Computed values

scandium orthoaluminate perovskite in Pnma, Sn<sub>Sc</sub>, 1 in 8 by r2SCAN -> lattice parameter along the a axis 5.242 Å, lattice parameter b 7.242 Å, lattice constant c 4.962 Å, mean dopant–neighbour distance over the 8 closest atoms 2.374 Å, relative change in volume per atom 1.458 %
orthorhombic TiSnS<sub>4</sub> in P222<sub>1</sub>, neutral S<sub>Sn</sub>, 24-atom cell by PBEsol -> avg. 1NN radial relaxation around the defect (+ outward, − inward) 0.448 Å, maximum atomic displacement in the host lattice 1.101 Å
cubic CmO in Fm-3m by TM (remark: not the ground state) -> net magnetic moment μ 3.3 μB per atom
tetragonal MgAg<sub>2</sub>SnSe<sub>4</sub> in I-4, Bi<sub>Sn</sub>, 1 in 4 by HSE06 (remark: doubtful: it includes the strain energy of another functional's geometry) -> substitution energy 1.5 eV
tetragonal MgPt<sub>6</sub>Al in P4/mmm, neutral V<sub>Al</sub>, 32-atom cell by r2SCAN+SOC -> electronic density of states near the Fermi level (within about 0.4 eV) 0.722 states/eV per atom
orthorhombic Cu<sub>3</sub>SbS<sub>4</sub> in Pmn2<sub>1</sub>, Sn<sub>Cu</sub> (site 2 of 2), 1 in 12 by r2SCAN -> electronic density of states near the Fermi level (within about 0.4 eV) 0.391 states/eV per atom
cubic Pd<sub>6</sub>Ag<sub>2</sub>B in Fm-3m, neutral V<sub>Ag</sub>, 36-atom cell by r2SCAN -> avg. 1NN radial relaxation around the defect (+ outward, − inward) -0.026 Å, maximum atomic displacement in the host lattice 0.028 Å
tetragonal Sc<sub>2</sub>ZnAl(110) in P4/mmm, 9.3 Å film by PBEsol -> electronic density of states near the Fermi level (within about 0.2 eV) 0.908 states/eV per atom
tetragonal TaVW<sub>4</sub> in P4/mmm by PBEsol -> lowest ω<sub>opt</sub>(Γ) (< 0 if imaginary) 82.54 cm⁻¹
tetragonal Nb<sub>2</sub>Si(101) in I4/mcm, 3.9 Å film by LDA -> vacuum work function 4.3 eV
V7W2Mo2 in C2/m, (001) surface, 17.1 Å film by r2SCAN -> electronic density of states near the Fermi level (within about 0.2 eV) 0.934 states/eV per atom
ZrMo2N3 in P63/mcm, B substituting for N, 5.56% B by r2SCAN -> lattice parameter along the a axis 5.088 Å, lattice constant c 5.773 Å, mean dopant–neighbour distance over the 6 closest atoms 2.252 Å, relative change in volume per atom 0.893 %
tetragonal TaCu(110) in P4/nmm, 7.9 Å film by r2SCAN -> γ<sub>surf</sub> 2.4 J m-2
orthorhombic Pd<sub>5</sub>AuAg<sub>2</sub> in Pbam, neutral Au<sub>Pd</sub> (site 1 of 3), 32-atom cell, from the pure elements by r2SCAN+SOC (remark: doubtful: it includes the strain energy of another functional's geometry) -> formation enthalpy -0.1 eV
orthorhombic GeSSe in Pmm2 by HISS -> calculated minimum direct band gap 1.488 eV
thortveitite (scandium pyrosilicate), Lu<sub>Sc</sub>, 1 in 6 by r2SCAN -> substitution energy -0.2 eV